First-principles data

BEEF-vdW on rescaled rev-vdW-DF2 geometries gives rhodium replacing one host atom in the outermost plane of the platinum (111) surface (remark: the same calculation in rev-vdW-DF2 missed its lab check on pure metals) a Rh_Pt defect formation energy with chemical potentials from solid Rh and solid Pt of 0.31 eV and a segregation energy ΔE_seg referenced to a like site 4.6 Å beneath the surface (negative values favour this site) of 0.35 eV. r2SCAN molecular dynamics predicts that the recoil ejection of Al from the surface of (10-10) surface of AlN with one F bonded to each surface Al and one H bonded to each surface N (T = 0 K, cell area A = 0.93 nm², E_recoil = 23.61 eV, outward and ⊥ surface, Al bound to 4 substrate N atoms, height −2.45 Å relative to the topmost atom, single trajectory) has an upward displacement of the Al atom at 35.61 fs of 3.54 angstrom, an upward displacement of the Al atom at 43.07 fs of 4.05 angstrom, an upward displacement of the Al atom at 50.5 fs of 4.51 angstrom, an upward displacement of the Al atom at 59.88 fs of 5.05 angstrom, an upward displacement of the Al atom at 68.67 fs of 5.51 angstrom and an upward displacement of the Al atom at 79.17 fs of 6.02 angstrom. RPBE gives palladium cluster containing 2 atoms, supported on rhodium(111) (most stable structure located, not reacted with the substrate) (remark: the same calculation in r2SCAN+rVV10 missed its lab check; this method wrongly makes the bulk metal magnetic) an E/atom above the bulk metal of 0.31 eV. PBE0-D3(BJ)/SMD//B3LYP-D4 predicts that HF2⁻-mediated Si–Ge bond scission in the SiGe model cluster SiH2(GeH3)-GeH3 in water (no additional explicit waters, 1 M etchant, associative pathway) (remark: this method missed its lab check; the change with temperature is unreliable; with so few waters the barrier may be far off; ωB97M-V's barriers for Ge and SiGe are far above those from measured etch rates) has a lg(k/s⁻¹) per bond from Eyring theory at 80 °C and c(etchant) = 1 mol/L of 1.4. r2SCAN+rVV10 predicts that the reaction O-SiH3* + H2O → O-SiH2(OH)* + H2 (co-reactant's ligand exchange; following O-H* + SiH3(NiPr2) → O-SiH3* + HNiPr2; the grafted Si is bonded to one O of the surface) on hydroxylated α-Al2O3(0001), with 15.3 bridging OH per nm² (1.37 nm² cell) has an E_HOMO − E_vac of the slab before the reaction step of -5.83 eV, a slab LUMO energy relative to vacuum before the reaction step of -0.70 eV and a transition-state shift in the cell's outward dipole with respect to the surface before the reaction step of -0.27 e Å. HSE06 gives a vacancy of In next to a vacancy of O in bixbyite In2O3 (space group Ia-3) (on the In site with 6 O neighbours at a mean 2.19 Å, net spin 1 μB at charge 0 and 0 μB at charge -1) (remark: one charge is never the lowest (negative U); such energies were too low in their lab check) an E_opt (vertical), electron photoionization to the conduction band from charge -1 of 2.18 eV. PBEsol on rescaled r2SCAN geometries gives an unsupported (10-10) film with a thickness of 0.48 nm, made of Re (space group P63/mmc) (4 atomic layers, both surfaces Re-terminated and cleaved 0.80 Å above the next layer, T = 300 K, transport along [1-210]) (remark: not checked against measurements) a ballistic conductance per unit width at E − E_F = -0.2 eV of 9.46 G₀/nm, a ballistic conductance per unit width at E − E_F = -0.1 eV of 9.66 G₀/nm, a ballistic conductance per unit width at E − E_F = +0.1 eV of 9.32 G₀/nm and a ballistic conductance per unit width at E − E_F = +0.2 eV of 9.00 G₀/nm. r2SCAN gives the Mg-H pair (Mg_Ti–H_i) in antiferrodistortive SrTiO3 (charge -1, atom: O with 1 H at 0.98 Å, 1 Mg at 2.08 Å, 1 Ti at 2.08 Å and 4 Sr at 2.63 to 3.00 Å, 1.0 Å from the defect) a net Bader charge on O in the ground state of -1.40 e and a change in O Bader charge relative to the perfect crystal of -0.09 e. DD-r2SCAN predicts that the Ga-H pair (Ga_Si–H_i) in alpha-quartz SiO2 (space group P3221) (energetically preferred configuration in each charge state) (remark: the pair may not be bound; not checked against measurements) has a lowest diagonal component of the elastic dipole tensor in its principal axes, for charge state -2 and a Fermi level at the valence band edge (positive if it swells the crystal) of 1.6 eV, a middle eigenvalue of the elastic dipole tensor, charge state -2, E_F at the valence band maximum (positive for lattice expansion) of 4.8 eV and a highest principal component of the elastic dipole tensor, P_max (charge state -2, Fermi level at the valence band maximum, positive for expansion of the host) of 7.9 eV. r2SCAN-D4//ωB97X-D3(BJ) predicts that the product complex of the gas-phase ligand exchange MoCl4 + Al(C2H5)3 → Mo(C2H5)Cl3 + Al(C2H5)2Cl (triplet) (remark: not checked against measurements) has an enthalpy at 298 K with respect to the infinitely separated reactants of -171.6 kJ mol⁻¹. r2SCAN+rVV10//rev-vdW-DF2 predicts that CH2 adsorbed on Ru(0001) precovered with 2.5 acac per nm² (1.59 nm² cell, acac: acetylacetonate) (remark: the same calculation in rev-vdW-DF2 missed its lab check on clean surfaces) has an energy of formation from CH4(g) and H2(g) of 0.54 eV. harmonic transition-state theory on optB88-vdW//rev-vdW-DF2 gives the elementary step cyclo[C(CH2CH3)(SiCl)CHCHCHCH]* → C5H4Et* + SiCl* on the CoSi2(110) surface terminated by both cobalt and silicon (remark: the same calculation in rev-vdW-DF2 missed its lab check on barriers) a log10(k_1/s⁻¹), forward step, T = 200 °C of 4.5, a log10(k_1/s⁻¹), forward step, T = 300 °C of 6.1, a log10(k_1/s⁻¹), forward step, T = 400 °C of 7.3 and a log10 of the backward rate constant in site⁻¹ s⁻¹ at 300 °C and unit coverages of 4.0. HSE06 ΔSCF on r2SCAN geometries predicts that an O atom (of a hydroxyl; neighbours Zn at 2.10 Å (which has 3 O), In at 2.30 Å (6 O), In at 2.36 Å (6 O); H at 0.981 Å; 0.98 Å from the defect) at interstitial H (charge -1; as a hydroxyl; nearest metals In at 2.6 Å, Zn at 2.8 Å, In at 2.8 Å, In at 2.9 Å and In at 3.0 Å) in amorphous indium gallium zinc oxide with an atomic ratio of In:Ga:Zn = 3:1:1 (remark: a learned potential made the glass; it may ionize in a larger cell; metals trap two of the electrons, and in HSE06 such forms are almost never as stable as charge +1; includes a lasting rearrangement of the glass; without the cell's charged background, about 0.2 eV higher per unit of positive charge) has an O 1s core-level binding energy shift relative to the O average in the defect-free film of 0.96 eV. r2SCAN+rVV10 gives In_2 on clean distorted-cubic TaN(100) (most stable structure located, not reacted with the substrate) (remark: this method missed its lab check; the slab's magnetism may be an artefact; a soft, vacancy-free slab, unlike the real crystal) an energy gain per atom on clustering of isolated adatoms (positive if clustering is favorable) of 0.14 eV, a ΔE for detaching one adatom to infinite separation on the surface of 0.27 eV and a cohesive energy per atom of the adsorbed cluster, including its bonding to the surface, vs. free atoms (positive = bound) of 2.60 eV. RPBE on r2SCAN geometries predicts that a Cd atom occupying an Al lattice site (CdAl) in AuAl2 (space group Fm-3m) (remark: not checked against measurements) has a solution energy of Cd relative to bulk Cd and bulk Al of 0.69 eV. RPBE//r2SCAN+rVV10 gives the reaction OH(surface) + HBr(g) → Br(surface) + H2O(g) on GaN(10-10) terminated by one OH per top Ga and one H per top N, after OH→Br substitution of 1.0 per nm² (A = 0.99 nm² per surface cell) (remark: not checked against measurements) a ΔE_r averaged over coverage from 0 to this value of -0.53 eV. r2SCAN on r2SCAN+rVV10 geometries predicts that intact adsorbed HfCl4 on adsorbate-free β-Si3N4(10-10) (adsorbed at a surface density of 0.76 × 10¹⁴ per cm²) (remark: partly dissociated, with a bond stretched by over 18%; at best metastable, as a reacted form is lower) has a vacuum level with the adsorbate relative to that of the adsorbate-free surface of -0.29 eV. r2SCAN gives Nb on Ge's site in alpha-quartz GeO2 (space group P3121) a Q_Bader(Nb), q = +1 of 2.83 e and a Q_Bader(Nb), q = -1 of 2.79 e. r2SCAN ΔSCF on r2SCAN+rVV10 geometries gives a surface O atom (bonded to H and Si, and to Ti of the adsorbate; donating an H bond to O; 0.1 Å above the adsorbate-free surface's top heavy atom) beside intact adsorbed TiI4 on OH/H-terminated Si(100)-(2×1) (one of each per dimer, all OH on the same side of the dimer row) (adsorbed at a surface density of 0.85 × 10¹⁴ per cm²) (remark: its lab check passed, but had no case like this; the surface is metastable, as it has a lower form) a BE(O 1s) relative to E_vac of the surface prior to adsorption (single-line experimental calibration) of 536.99 eV. r2SCAN+rVV10 gives the reaction Si-CH3 + HBr → Si-Br + CH4 of one molecule with one Si-CH3 bond in p-OSG (SiCOH) with 2 CH3 per 3 Si (cell composition Si27C18O45H54) (for one representative 1.84 Å Si–C bond, attacked Si coordinated by 3 O and 1 C, leaving C by 3 H and 1 Si, at 110°, 111° and 111° to the breaking bond) (remark: the glass is a bond-switching model) a ZPE correction to the energy of the reactant complex (relative to the isolated molecule and pristine glass) of 0.05 eV, a ZPE correction to the barrier measured from the separated reactants (free gas and empty glass) of 0.07 eV and a ZPE of products minus ZPE of reactants (free gas and empty glass as reactants, by-product removed to the gas phase) of 0.08 eV. r2SCAN gives an O atom (bonded to 1 In and 2 Ga; 1.82 Å from the defect) at interstitial H (charge +1; as a hydroxyl; nearest metals Ga at 2.4 Å, In at 2.6 Å, Ga at 2.8 Å, Ga at 2.9 Å and In at 3.0 Å) in amorphous In-Ga oxide (In:Ga = 2:1) (remark: not checked against measurements; a learned potential made the glass; without the cell's charged background, about 0.2 eV higher per unit of positive charge; with the core hole its sign may differ) an initial-state ΔBE(O 1s) vs. the O mean in the defect-free film of 0.56 eV and an initial-state oxygen 1s core-electron binding energy minus that of the same atom without the defect of 0.27 eV. harmonic transition-state theory on optB88-vdW//rev-vdW-DF2 predicts that the reaction C2H2* → CHC* + H* on Si-terminated ZrSi2(021) (axes c < a < b) (remark: the same calculation in rev-vdW-DF2 missed its lab check on barriers) has a log10(k_1/s⁻¹), forward step, T = 200 °C of 4.9, a log10(k_1/s⁻¹), forward step, T = 300 °C of 6.4, a log10(k_1/s⁻¹), forward step, T = 400 °C of 7.4, a log10 of the backward rate constant in site⁻¹ s⁻¹ at 300 °C and unit coverages of 6.7 and a base-10 logarithm of the reactive sticking coefficient at 300 °C of 0.0. r2SCAN predicts that HfO2:Y (Pca2₁, 12.5% cation-site substitution, 3.12% of O sites vacant for charge balance) (-2% biaxial strain relative to the polar phase's (111) plane, lowest-energy orientation for this phase, one Hf28Y4O62 SQS cell) (remark: not checked against measurements) has a shortest pseudocubic lattice parameter of 5.058 angstrom, an intermediate pseudocubic lattice constant of 5.095 angstrom and a longest edge of the pseudocubic cell of 5.211 angstrom. r2SCAN on HSE06 geometries predicts that Sn on Ga's site next to a vacancy of Ga in zinc-blende GaAs (space group F-43m) (charge -1, spin 1/2, about C1 symmetry, nucleus: Ga with 4 As at 2.45 to 2.48 Å, 2.45 Å from the atom with the most spin) (remark: probably depends on the cell's size; sensitive to the k-mesh) has a Voronoi spin population of the atom of 0.009 electrons.